Computed values

Formula & Space group & Case & Theory & Remark & Result \\
\hline
Si5C3Ge2 & C2 & (100) surface, 7.6 Å film & RPBE & - & IP 4.18 eV \\
AlB$_{3}$N$_{2}$P$_{2}$ & Cm & - & HSE06@PBE & - & theoretical bandgap 1.70 eV \\
AlInGa4As6 & Cm & (010) surface, 18.2 Å film & HSE06@PBE & - & theoretical E$_{g}$^dir 1.600 eV \\
Mg2SSe & I-4m2 & Cl substituting for S, 1 in 8 & r²SCAN & doubtful: it includes the strain energy of another functional's geometry & substitution energy E$_{sub}$ 1.95 eV \\
wurtzite BP & - & As$_{P}$ center, 1 out of 18 & PBE+D3(BJ) & doubtful: it includes the strain energy of another functional's geometry & substitution energy E$_{sub}$ 0.96 eV \\
GeC & - & sheet & GGA-PBE & - & theoretical largest E$_{g}$ near the Fermi energy 2.086 eV; theoretical E$_{LUMO}$ − E$_{HOMO}$ 2.086 eV \\
Ga4TeSeS2 & Pm & - & GGA-PBE & - & average volume per atom 27.1 Å³/atom \\
Al$_{4}$ZnNi(100) & I422 & 12.1 Å thick & r²SCAN & - & D(E) averaged from about 0.2 eV below to about 0.2 eV above E$_{F}$ 0.406 states/eV per atom \\
Fe$_{2}$SrP$_{4}$O$_{14}$ & P$\bar{1}$ & V$_{Fe}$ (q = 0) center (site 2 of 2), calculated in a cell of 42 atoms & r²SCAN & not the ground state; doubtful & theoretical largest E$_{g}$ near the Fermi energy 0.619 eV \\
Ni$_{3}$Co$_{2}$(001) & Immm & 12.2 Å thick & DFT-LDA & - & D(E) averaged from about 0.2 eV below to about 0.2 eV above E$_{F}$ 1.301 states/eV per atom; spin polarisation in the vicinity of the Fermi level -75.40 %; largest local magnetic moment (spin contribution) 1.825 μB \\
CuZnNi$_{2}$ & Fm$\bar{3}$m & - & PET-OMat-S (machine-learned potential) & - & average volume per atom 11.6 Å³/atom \\
Sn$_{6}$Ge$_{8}$SiC$_{5}$ & Pm & - & DFT-LDA & - & average volume per atom 19.0 Å³/atom \\
Li2Al2SiGe3O12 & P1 & - & HSE06@PBE & - & theoretical bandgap 5.47 eV \\
Zr$_{2}$Hf$_{2}$N$_{3}$ & R3m & V$_{Zr}$ (q = 0) center (site 2 of 2), 28-atom cell, μ$_{i}$ = μ$_{i}$(pure element) & r²SCAN & doubtful: it includes the strain energy of another functional's geometry & E$_{f}$ 3.46 eV \\
ordered Ta$_{0.5}$Nb$_{0.5}$N(11$\bar{2}$0) & P$\bar{6}$m2 & 7.3 Å thick & DFT-LDA & - & D(E) averaged from about 0.2 eV below to about 0.2 eV above E$_{F}$ 0.536 states/eV per atom \\
ordered ZrS$_{1.5}$Te$_{0.5}$ & P3m1 & V$_{Zr}$ (q = 0) center (3-fold site), calculated in a cell of 24 atoms & PBE+D3(BJ) & - & average outward displacement of the defect's nearest neighbors -0.131 angstrom \\
gamma-InSe & R3m & Ge$_{In}$ center (site 1 of 2), 1 out of 14 & PBE+D3(BJ) & - & a 4.030 angstrom; cell parameter along the c axis 24.84 angstrom; ⟨d$_{NN}$⟩ (dopant site, 4-fold coordination) 2.632 angstrom; relative variation of the volume per atom -0.606 % \\
Mn$_{2}$SrAs$_{2}$ & P$\bar{3}$m1 & V$_{As}$ (q = 0) center, 30-atom supercell, -1.6% in-plane biaxial strain, (0001)-oriented in the ordered crystal's frame & rSCAN & - & net spin magnetic moment per cell 0.352 μB; largest local magnetic moment (spin contribution) 4.131 μB \\
S1 Sb4 Se1 Te4 & - & freestanding sheet & DFT-LDA & doubtful & EA 4.89 eV \\
SnHfO$_{4}$ & P2$_{1}$/c & - & GGA-PBE & - & shortest interatomic contact 2.078 angstrom \\
Pb$_{3}$S$_{2}$Se & P$\bar{3}$m1 & - & DFT-LDA & doubtful & C$_{44}$ 54.85 GPa; Poisson's ratio from the Hill-averaged bulk and shear moduli 0.266; longitudinal wave velocity of the polycrystalline aggregate 3.607 km/s; transverse elastic wave velocity in the polycrystal 2.036 km/s; Debye temperature (elastic) 228.5 K \\
NaH(001) & Fm$\bar{3}$m & 21.6 Å thick & r²SCAN & - & EA 0.60 eV \\
Ni$_{2}$Ti$_{2}$GeSi & Pmn2$_{1}$ & - & MACE-MPA-0 (machine-learned potential) & - & average volume per atom 13.7 Å³/atom \\
Cu$_{3}$Co & Pm$\bar{3}$m & - & SevenNet-0 (machine-learned potential) & - & isotropic shear modulus μ (Hill approximation) 44.89 GPa; Hill Young's modulus E$_{H}$ 122.9 GPa; C$_{11}$ 197.0 GPa; C$_{12}$ 136.7 GPa; C$_{44}$ 58.65 GPa; Poisson's ratio from the Hill-averaged bulk and shear moduli 0.369 \\